DFT results

compound, case, method, mean density of states in a window of roughly ±0.4 eV centred on EF [states/eV per atom], spin polarization P close to the Fermi level [%], largest local spin magnetic moment μ_spin [Bohr magnetons]
ZrVS4, 2D slab, DFT (PBE), 0.456, 83.04, 1.003